First-principles data

formula, case, theory, remark, result
(110)-oriented Si with an otherwise H-saturated surface, "reaction SiF4(g) → SiF3* + F* (dissociative adsorption) at two bonded surface atoms (bare Si and bare Si), in-plane supercell area of 1.25 nm²", HSE06-D3(BJ)//r²SCAN+rVV10 with a ωB97M-V cluster correction, not checked against measurements, reactant adsorption energy (negative if bound) -0.28 eV; ΔE from reactants at infinite separation to product -1.92 eV
OH-terminated α-quartz SiO2(0001) (9.7 geminal silanols/nm²), "etch step (*O)2Si(OH)2 + COF2(g) → (*O)2SiF(OH) + COF(OH)(g) (COF2 replacing OH), surface area of 1.44 nm² per cell", r²SCAN+rVV10, not checked against measurements, "adsorption energy before reaction (negative if bound) -0.35 eV; energy change of reaction, separated reactants to products after desorption -0.49 eV; reaction energy with products still adsorbed, relative to the separated reactants -1.30 eV; E_des(product) 0.81 eV"